1. wet-chemical scission of the titanium silicate model compound Ti(OSiH3)2(OH)–OSiH3 at its Ti–O bond by aqueous H2O2 along a pathway that conserves the O–O bond, 3 additional explicit H₂O, etchant at 1 mol L⁻¹, path starting with binding of the new group at the metal center: ωB97M-V/SMD//B3LYP-D4 (remark: this method missed its lab check; includes the metal's uptake of water; the metal may hold too few waters; forms with a further bridge, which can be much lower, were left out) relative Gibbs energy of IM3 (bond unbroken, new non-aqua ligand on the metal center, separated reactants = 0, 25 °C) 13.6 kJ/mol, Gibbs energy of I4 with respect to the separated reactants at 25 °C, intact-bond species with a new non-water group on the metal 4.1 kJ/mol, Gibbs energy of the fifth intermediate relative to the separated reactants (with the bond whole and a new group other than water on the metal, 25 °C) -0.5 kJ/mol, Gibbs free energy at 25 °C of the fifth transition structure (breaking Ti–O bond) referenced to the infinitely separated reactants 10.6 kJ/mol, free energy of the product complex with respect to the isolated reactants at 25 °C 4.1 kJ/mol
2. diamond(111), with one H on each top C atom, after replacing 9.1 H per nm² by F, 0.88 nm² cell: rev-vdW-DF2//r²SCAN+rVV10 (remark: r2SCAN+rVV10 missed its lab check on level shifts) modification-induced vacuum level shift, measured against the potential deep inside the slab 2.48 eV